(100)-oriented Ta4MoC4 surface (I4/m), film 13.8 angstroms in thickness; DFT (r2SCAN); theoretical band-gap energy 0.00 eV
(10-10)-oriented Sc2PdGa3 surface (P63/mmc), film 4.6 angstroms in thickness; DFT-PBEsol; average DOS within approximately ±0.2 eV of the Fermi level 1.014 states/eV per atom